DFT results

Crystal	Symmetry	Case	Method	Remark	Result
alpha-quartz SiO2	P3221	P on Si's site next to S on O's site, in its lowest form at each charge	HSE06	not checked against measurements	minimum principal component of the elastic dipole tensor, charge state -1, Fermi level at the valence band maximum (positive for expansion) 3.6 eV; intermediate principal value of the elastic dipole tensor (positive = expansive) for charge state -1, Fermi level at the VBM 7.0 eV; elastic dipole tensor, max. principal value (q = -1, E_F at VBM, > 0 for expansion) 10.5 eV
cubic yttria	Ia3̄	Ca-vacancy pair (Ca(Y)–V(O)), lowest-energy structure taken separately for each charge	r²SCAN	not checked against measurements	minimum principal component of the elastic dipole tensor, charge state -1, Fermi level at the valence band maximum (positive for expansion) 2.8 eV; intermediate principal value of the elastic dipole tensor (positive = expansive) for charge state -1, Fermi level at the VBM 3.6 eV; elastic dipole tensor, max. principal value (q = -1, E_F at VBM, > 0 for expansion) 5.5 eV
CuAu-type As₂GaIn	-	Ag substitutional on Ga (Ag(Ga)), ordered alloy, lowest-energy configuration for each charge state	HSE06	not checked against measurements	minimum principal component of the elastic dipole tensor, charge state -1, Fermi level at the valence band maximum (positive for expansion) 0.4 eV; intermediate principal value of the elastic dipole tensor (positive = expansive) for charge state -1, Fermi level at the VBM 3.1 eV; elastic dipole tensor, max. principal value (q = -1, E_F at VBM, > 0 for expansion) 3.1 eV
CaF2	Fm-3m	interstitial Sn, in the lowest form on its migration path	PBEsol	depends on the cell's size; a rival form or path lies close; not checked against measurements	minimum principal component of the elastic dipole tensor, charge state +2, Fermi level at the valence band maximum (positive for expansion) 15.8 eV; intermediate principal value of the elastic dipole tensor (positive = expansive) for charge state +2, Fermi level at the VBM 15.8 eV; elastic dipole tensor, max. principal value (q = +2, E_F at VBM, > 0 for expansion) 17.4 eV
β-Si3N4	P63/m	P on Si's site next to Ti on Si's site, in its lowest form at each charge	r²SCAN	the supercell may bias an open shell's anisotropy; not checked against measurements	minimum principal component of the elastic dipole tensor, charge state -2, Fermi level at the valence band maximum (positive for expansion) 12.8 eV; intermediate principal value of the elastic dipole tensor (positive = expansive) for charge state -2, Fermi level at the VBM 13.7 eV; elastic dipole tensor, max. principal value (q = -2, E_F at VBM, > 0 for expansion) 27.5 eV
ZrSiO4	I41/amd	P on Si's site next to a vacancy of O, in its lowest form at each charge	DD-r2SCAN	the supercell may bias an open shell's anisotropy; not checked against measurements	lowest principal value of the force dipole tensor at defect charge q = 0 (positive when it dilates the crystal) -4.0 eV; intermediate eigenvalue of the elastic dipole tensor in charge state 0 (positive for lattice expansion) -0.5 eV; largest eigenvalue of the defect force-dipole tensor at charge 0 (positive when the defect expands the lattice) 1.1 eV
rutile stannic oxide	P4₂/mnm	Al-Nb pair (Al(Sn)–Nb(Sn)), lowest-energy structure taken separately for each charge	DD-r2SCAN	not checked against measurements	lowest principal value of the force dipole tensor at defect charge q = 0 (positive when it dilates the crystal) -18.8 eV; intermediate eigenvalue of the elastic dipole tensor in charge state 0 (positive for lattice expansion) -14.2 eV; largest eigenvalue of the defect force-dipole tensor at charge 0 (positive when the defect expands the lattice) -9.6 eV
theta-aluminum oxide	C2/m	Mg-Mg pair (Mg(Al)–Mg(Al)), lowest-energy structure taken separately for each charge	HSEsol	the supercell may bias an open shell's anisotropy; not checked against measurements	minimum principal component of the elastic dipole tensor, charge state +1, Fermi level at the valence band maximum (positive for expansion) 7.5 eV; intermediate principal value of the elastic dipole tensor (positive = expansive) for charge state +1, Fermi level at the VBM 19.4 eV; elastic dipole tensor, max. principal value (q = +1, E_F at VBM, > 0 for expansion) 21.9 eV
bromellite (beryllia)	-	Li-Li pair (Li(Be)–Li(Be)), lowest-energy structure taken separately for each charge	HSE06	not checked against measurements	lowest principal value of the force dipole tensor at defect charge q = 0 (positive when it dilates the crystal) 4.9 eV; intermediate eigenvalue of the elastic dipole tensor in charge state 0 (positive for lattice expansion) 20.3 eV; largest eigenvalue of the defect force-dipole tensor at charge 0 (positive when the defect expands the lattice) 23.9 eV
HfO2	Pca21	F on O's site next to La on Hf's site, in its lowest form at each charge	r²SCAN	not checked against measurements	minimum principal component of the elastic dipole tensor, charge state -2, Fermi level at the valence band maximum (positive for expansion) 16.7 eV; intermediate principal value of the elastic dipole tensor (positive = expansive) for charge state -2, Fermi level at the VBM 19.6 eV; elastic dipole tensor, max. principal value (q = -2, E_F at VBM, > 0 for expansion) 33.2 eV
zinc-blende GaSb	F-43m	vacancy of Ga next to a vacancy of Sb, in its lowest form at each charge	DD-r2SCAN	not checked against measurements	minimum principal component of the elastic dipole tensor, charge state -2, Fermi level at the valence band maximum (positive for expansion) -19.5 eV; intermediate principal value of the elastic dipole tensor (positive = expansive) for charge state -2, Fermi level at the VBM -9.7 eV; elastic dipole tensor, max. principal value (q = -2, E_F at VBM, > 0 for expansion) -7.6 eV
3C-silicon carbide	-	P-vacancy pair (P(Si)–V(Si)), lowest-energy structure taken separately for each charge	HSE06	not checked against measurements	minimum principal component of the elastic dipole tensor, charge state -1, Fermi level at the valence band maximum (positive for expansion) -3.4 eV; intermediate principal value of the elastic dipole tensor (positive = expansive) for charge state -1, Fermi level at the VBM -3.0 eV; elastic dipole tensor, max. principal value (q = -1, E_F at VBM, > 0 for expansion) 5.5 eV
periclase (magnesia)	-	Na-Na pair (Na(Mg)–Na(Mg)), lowest-energy structure taken separately for each charge	HSEsol	the pair may not be bound; not checked against measurements	minimum principal component of the elastic dipole tensor, charge state -2, Fermi level at the valence band maximum (positive for expansion) 12.2 eV; intermediate principal value of the elastic dipole tensor (positive = expansive) for charge state -2, Fermi level at the VBM 12.8 eV; elastic dipole tensor, max. principal value (q = -2, E_F at VBM, > 0 for expansion) 14.2 eV
cubic diamond (carbon)	-	Hf at a substitutional site (Hf(C)), lowest-energy structure taken separately for each charge	r²SCAN	-	lowest principal value of the force dipole tensor at defect charge q = 0 (positive when it dilates the crystal) 21.3 eV; intermediate eigenvalue of the elastic dipole tensor in charge state 0 (positive for lattice expansion) 57.0 eV; largest eigenvalue of the defect force-dipole tensor at charge 0 (positive when the defect expands the lattice) 57.0 eV
wurtzite gallium(III) nitride	P6₃mc	Cd-Li pair (Cd(Ga)–Liᵢ), lowest-energy structure taken separately for each charge	HSEsol	not checked against measurements	minimum principal component of the elastic dipole tensor, charge state +1, Fermi level at the valence band maximum (positive for expansion) 13.9 eV; intermediate principal value of the elastic dipole tensor (positive = expansive) for charge state +1, Fermi level at the VBM 16.7 eV; elastic dipole tensor, max. principal value (q = +1, E_F at VBM, > 0 for expansion) 17.3 eV
zinc-blende gallium(III) arsenide	-	interstitial Mo atom (Moᵢ), lowest-energy structure taken separately for each charge	r²SCAN	-	minimum principal component of the elastic dipole tensor, charge state +1, Fermi level at the valence band maximum (positive for expansion) 4.0 eV; intermediate principal value of the elastic dipole tensor (positive = expansive) for charge state +1, Fermi level at the VBM 4.0 eV; elastic dipole tensor, max. principal value (q = +1, E_F at VBM, > 0 for expansion) 5.8 eV
Cu2O	Pn-3m	interstitial Ca, in the lowest form on its migration path	PBEsol	a rival form or path lies close; not checked against measurements	minimum principal component of the elastic dipole tensor, charge state +2, Fermi level at the valence band maximum (positive for expansion) 3.8 eV; intermediate principal value of the elastic dipole tensor (positive = expansive) for charge state +2, Fermi level at the VBM 5.5 eV; elastic dipole tensor, max. principal value (q = +2, E_F at VBM, > 0 for expansion) 7.8 eV
m-zirconium dioxide	-	Ta-H pair (Ta(Zr)–Hᵢ), lowest-energy structure taken separately for each charge	DD-r2SCAN	not checked against measurements	lowest principal value of the force dipole tensor at defect charge q = 0 (positive when it dilates the crystal) -6.2 eV; intermediate eigenvalue of the elastic dipole tensor in charge state 0 (positive for lattice expansion) -2.6 eV; largest eigenvalue of the defect force-dipole tensor at charge 0 (positive when the defect expands the lattice) -1.3 eV
HfSiO4	I41/amd	La on Hf's site next to Y on Hf's site, in its lowest form at each charge	HSEsol	the supercell may bias an open shell's anisotropy; not checked against measurements	lowest principal value of the force dipole tensor at defect charge q = 0 (positive when it dilates the crystal) 35.7 eV; intermediate eigenvalue of the elastic dipole tensor in charge state 0 (positive for lattice expansion) 37.7 eV; largest eigenvalue of the defect force-dipole tensor at charge 0 (positive when the defect expands the lattice) 48.2 eV
HZO	Pc	La-Sc pair (La(Zr)–Sc(Hf)), ordered alloy, lowest-energy configuration for each charge state	HSE06	not checked against measurements	lowest principal value of the force dipole tensor at defect charge q = 0 (positive when it dilates the crystal) 13.0 eV; intermediate eigenvalue of the elastic dipole tensor in charge state 0 (positive for lattice expansion) 16.7 eV; largest eigenvalue of the defect force-dipole tensor at charge 0 (positive when the defect expands the lattice) 23.2 eV
wurtzite aluminum nitride	-	Hf-H pair (Hf(Al)–Hᵢ), lowest-energy structure taken separately for each charge	r²SCAN	not checked against measurements	lowest principal value of the force dipole tensor at defect charge q = 0 (positive when it dilates the crystal) 13.1 eV; intermediate eigenvalue of the elastic dipole tensor in charge state 0 (positive for lattice expansion) 13.4 eV; largest eigenvalue of the defect force-dipole tensor at charge 0 (positive when the defect expands the lattice) 16.5 eV
zinc-blende indium(III) phosphide	-	Cd-P pair (Cd(In)–P(In)), lowest-energy structure taken separately for each charge	r²SCAN	-	minimum principal component of the elastic dipole tensor, charge state -1, Fermi level at the valence band maximum (positive for expansion) -8.6 eV; intermediate principal value of the elastic dipole tensor (positive = expansive) for charge state -1, Fermi level at the VBM -8.3 eV; elastic dipole tensor, max. principal value (q = -1, E_F at VBM, > 0 for expansion) 0.9 eV
beta-gallium(III) oxide	C2/m	In-vacancy pair (In(Ga)–V(O)), lowest-energy structure taken separately for each charge	HSE06	the pair may not be bound; not checked against measurements	minimum principal component of the elastic dipole tensor, charge state +2, Fermi level at the valence band maximum (positive for expansion) 9.6 eV; intermediate principal value of the elastic dipole tensor (positive = expansive) for charge state +2, Fermi level at the VBM 16.6 eV; elastic dipole tensor, max. principal value (q = +2, E_F at VBM, > 0 for expansion) 17.8 eV
cubic Sc2O3	Ia-3	interstitial N, in the lowest form on its migration path	PBEsol	a rival form or path lies close; not checked against measurements	minimum principal component of the elastic dipole tensor, charge state +3, Fermi level at the valence band maximum (positive for expansion) 12.6 eV; intermediate principal value of the elastic dipole tensor (positive = expansive) for charge state +3, Fermi level at the VBM 15.2 eV; elastic dipole tensor, max. principal value (q = +3, E_F at VBM, > 0 for expansion) 15.3 eV
alpha-germanium	-	In–vacancy pair (In(Ge)–V(Ge)), lowest-energy structure taken separately for each charge	DD-r2SCAN	-	minimum principal component of the elastic dipole tensor, charge state -2, Fermi level at the valence band maximum (positive for expansion) -18.6 eV; intermediate principal value of the elastic dipole tensor (positive = expansive) for charge state -2, Fermi level at the VBM -3.1 eV; elastic dipole tensor, max. principal value (q = -2, E_F at VBM, > 0 for expansion) 2.2 eV
zinc-blende aluminum arsenide	-	Be-Be pair (Be(Al)–Be(Al)), lowest-energy structure taken separately for each charge	DD-r2SCAN	not checked against measurements	minimum principal component of the elastic dipole tensor, charge state -1, Fermi level at the valence band maximum (positive for expansion) -12.0 eV; intermediate principal value of the elastic dipole tensor (positive = expansive) for charge state -1, Fermi level at the VBM -7.8 eV; elastic dipole tensor, max. principal value (q = -1, E_F at VBM, > 0 for expansion) -7.7 eV
ZnTe	F-43m	vacancy of Te next to a vacancy of Te, in its lowest form at each charge	r²SCAN	the pair may not be bound; not checked against measurements	minimum principal component of the elastic dipole tensor, charge state +4, Fermi level at the valence band maximum (positive for expansion) 20.9 eV; intermediate principal value of the elastic dipole tensor (positive = expansive) for charge state +4, Fermi level at the VBM 21.8 eV; elastic dipole tensor, max. principal value (q = +4, E_F at VBM, > 0 for expansion) 22.1 eV
cubic tungsten	Im3̄m	Ga–vacancy pair (Ga(W)–V(W)), most stable configuration on the diffusion path	PBEsol	this method missed its lab check	lowest principal elastic dipole moment (positive sign: defect expands the lattice) -15.8 eV; intermediate eigenvalue of the elastic dipole tensor (positive for lattice expansion) -11.9 eV; maximum eigenvalue of the elastic dipole tensor P_ij (positive = expansive) -11.9 eV
alpha-quartz germania	P3₁21	F-Hf pair (F(O)–Hf(Ge)), lowest-energy structure taken separately for each charge	r²SCAN	not checked against measurements	minimum principal component of the elastic dipole tensor, charge state +1, Fermi level at the valence band maximum (positive for expansion) -1.1 eV; intermediate principal value of the elastic dipole tensor (positive = expansive) for charge state +1, Fermi level at the VBM 3.7 eV; elastic dipole tensor, max. principal value (q = +1, E_F at VBM, > 0 for expansion) 5.9 eV